DFT results

| Formula | System | Theory | Remark | Nuclear quadrupole coupling constant C_Q of ¹⁷O [MHz] |
|---|---|---|---|---|
| reduced-density amorphous InGaZnO₄ (ρ = 5.24 g cm⁻³) | O atom (bonded to 1 In, 1 Ga and 1 Zn; 2.74 Å from the defect) at interstitial H (charge -1; as H on metal; nearest metals Zn at 1.6 Å, In at 2.0 Å, Ga at 2.9 Å, Ga at 3.1 Å and In at 3.3 Å) | LAK on r2SCAN geometries | such values missed their lab check; a learned potential made the glass; usually not the lowest form at this charge | 5.28 |